First-principles data

Task: estimate the r²SCAN+rVV10 result for a substrate-free HfO2 film with a thickness of 3 cation layers, cut parallel to the (111) plane of the polar Pca21 crystal (c as the polar axis, 4 O removed from each side per 45 Å² cell, 2 F added for every O removed) (remark: not checked against measurements; it may have no barrier to the lower form; only metastable).
Answer: average bond length of 3-fold coordinated O at the positive polar surface 2.05 Å, mean net Bader charge of O coordinated to 3 metal atoms at the positive polar face -1.25 e, average bond length of 4-fold coordinated O at the positive polar surface 2.19 Å and mean net Bader charge of O coordinated to 4 metal atoms at the positive polar face -1.33 e